Calculated properties

Sc3Cu6Ga5 (C2/m) by HSE06 -> density of states within about 0.4 eV of the Fermi level 0.388 states/eV per atom
Ti2GaN (P63/mmc) by HSE06 -> calculated band gap 0.00 eV
Ni₄PtFe₂ (010) (Cm), 3.9 Å film by EAM (force field) -> surface energy 2.31 J/m2
NiRu₄ (001) (Immm), 13.1 Å film by PBEsol -> surface energy 3.08 J/m2
PdTa₅ (010) (Cmmm), 6.7 Å film by PET-MAD-S 1.6 (machine-learned potential) -> surface energy 2.98 J/m2
GaRuCrV (F4̄3m) by OFR2 (remark: doubtful) -> density of states within about 0.2 eV of the Fermi level 0.635 states/eV per atom, mean Fermi velocity 2.398 10⁵ m/s, spin polarisation near the Fermi level -89.00 %, largest spin moment on one atom 2.372 μB
Ni₃CoFe (100) (I4mm), 7.4 Å film by EAM (force field) -> surface energy 2.03 J/m2
Cu₄Ge₂SeS₅ (P1) by TM (remark: doubtful: it includes the strain energy of another functional's geometry) -> energy of mixing from Cu2GeSe3 and Cu2GeS3 in the Cc structure 7.154 meV/atom
Ga₃InAs₂Sb₂ (C2), Al_{Ga} (site 2 of 2), 1 in 12 by SCAN+rVV10 -> calculated gap between filled and empty levels 0.122 eV
TaMoS2Se2, N substituting for S (next to 2 Mo and 1 Ta) in a sheet, 1 in 12 by HSE06 -> density of states within about 0.4 eV of the Fermi level 0.230 states/eV per atom
ScRu4Sn6 (I-42m) by PBEsol -> volume 20.4 Å³/atom
Sn₂Pb₃MgSe₆ (P3m1), neutral Mg_{Sn} (site 1 of 2), 36-atom cell, from the pure elements by HSE06 (remark: doubtful: it includes the strain energy of another functional's geometry) -> formation energy -1.76 eV
ordered Mg₁.₅Zn₀.₅Au (P4/mmm), Hg_{Au}, 1 in 16 by HSE06 -> density of states within about 0.4 eV of the Fermi level 0.261 states/eV per atom
AgPt₃ (P6̄m2), Mg_{Ag}, 1 in 9 by r2SCAN -> lattice constant a 2.760 Å, lattice constant c 9.488 Å, mean distance from the doped site to its 12 nearest neighbours 2.792 Å, change in volume per atom -0.277 %
Cu₂GdO₄ (I4₁/a), neutral Hᵢ, 28-atom cell by HSE06 -> density of states within about 0.4 eV of the Fermi level 0.047 states/eV per atom, spin polarisation near the Fermi level 99.92 %, net spin moment of the cell 33 μB, largest spin moment on one atom 6.955 μB
CrRbSe₂ (112̄0) (R3̄m), 5.7 Å film by r2SCAN+rVV10 -> surface energy 0.65 J/m2
AlW₄Se₈ (F4̄3m) by r2SCAN -> density of states within about 0.4 eV of the Fermi level 0.564 states/eV per atom
GaTi₂C (R3̄m), neutral Cᵢ, 64-atom cell by r2SCAN+SOC -> density of states within about 0.4 eV of the Fermi level 0.371 states/eV per atom
TiIrO4 (I41md) by r2SCAN (remark: doubtful: the average over energy may be far from the value at the Fermi level itself, and can even change the other way) -> density of states within about 0.4 eV of the Fermi level 0.412 states/eV per atom
Mo6PtAl (P-4m2), neutral Mo-on-Pt antisite, 32-atom cell by OFR2 -> density of states within about 0.4 eV of the Fermi level 0.718 states/eV per atom
ThS2 (Fm-3m) by HSE06 -> lattice constant a 6.655 Å, density 6.673 g/cm³, mean distance to the nearest neighbour 2.882 Å, shortest distance between two atoms 2.882 Å [experiment: ThS2 (C23, Pnma): density = 7.234 g/cm³]
Al6P2As3Sb (P3m1), neutral Al vacancy (site 5 of 6), 48-atom cell by r2SCAN -> mean outward shift of the defect site's first shell of neighbours -0.101 Å, largest shift of a host atom 0.164 Å
SrAu2SiSe4 (I222), (100) surface, 9.8 Å film by r2SCAN+D4 -> electron affinity 3.47 eV
CoMn₂Ba₃O₉ (R3m), neutral V_{Ba} (site 1 of 3), 30-atom cell, from the pure elements by AM05 (remark: doubtful: it includes the strain energy of another functional's geometry) -> formation energy 8.11 eV